DFT results

[r2SCAN] triclinic Si8Ge3Sn5 [P1], substitutional Pb impurity at the Sn site (PbSn) (next to 1 Ge and 3 Si), 1 out of 10: ΔE_sub = 0.55 eV
[mBJ] Na5AsO4Te [P4/nmm]: CBM effective mass = 0.51 m₀
[HSE06+D3(BJ)] MoSTe [Pnma], Sb substituting for S, 1 in 8: calculated max. energy gap near E_F = 0.968 eV, calculated HOMO-LUMO energy gap ΔE_HL = 0.000 eV
[HISS] orthorhombic ZrIr [Cmcm]: calculated bandgap energy = 0.00 eV
[r²SCANh] monoclinic Y3Sc4AlN8 [P2], neutral antisite Al on the Sc sublattice (AlSc) (site 4 of 4), periodic cell with 32 atoms: calculated max. energy gap near E_F = 1.345 eV, calculated HOMO-LUMO energy gap ΔE_HL = 1.345 eV
[r2SCAN] rhombohedral CaSnN2(11-20) slab [R-3m], 13.2 Å slab: surface energy γ = 1.82 J/m²
[EV93] cubic Li4Hf3TiRh4Pb4 [P-43m] (remark: doubtful): relative permittivity ε_r (electronic contribution, averaged over directions) = 20.00, zero-frequency electronic refractive index (directional average) = 4.473
[HSE06+D3(BJ)] MoReS3Se [Cm], neutral S vacancy (site 3 of 6), 24-atom cell: density of states within about 0.4 eV of the Fermi energy = 0.273 states/eV per atom
[r2SCAN] monoclinic Tl2PbHfS4 [C2/c], neutral Tl vacancy (VTl), 32-atom supercell, referenced to the pure elements: E_f = 1.54 eV
[PBEsol] TlOCl, sheet: ionization potential (IP) = 7.47 eV
[PBEsol] tetragonal Ca5Zn4Ge(1 1 0) slab [P4/mmm], 5.1 Å slab: density of states within about 0.2 eV of the Fermi energy = 0.681 states/eV per atom
[BEEF-vdW] cubic lanthanum stannate (La2Sn2O7) [Fd-3m], substitutional Cd impurity at the Sn site (CdSn), 1 out of 8 (remark: doubtful: it includes the strain energy of another functional's geometry): ΔE_sub = 5.02 eV
[B1WC] Ag2CdSnSe4 [I-42m], P substituting for Se, 1 in 20 (remark: doubtful): calculated max. energy gap near E_F = 0.720 eV, calculated HOMO-LUMO energy gap ΔE_HL = 0.720 eV
[r2SCAN] rhombohedral Al6C3N2 [R-3m], substitutional As impurity at the Al site (AsAl) (next to 3 C), 1 out of 18: a = 3.249 angstrom, lattice parameter c = 40.26 angstrom, avg. dopant–NN distance (3 neighbors) = 1.877 angstrom, change in cell volume per atom = -0.428 %
[PBEsol] monoclinic KTaS5 [P2_1/c], neutral K vacancy (VK) (9-fold site), periodic cell with 56 atoms: calculated max. energy gap near E_F = 1.413 eV, calculated HOMO-LUMO energy gap ΔE_HL = 0.000 eV
[r²SCAN+SOC] PtPb2 [I4/mcm], (100) surface, 10.5 Å film: work function φ = 3.82 eV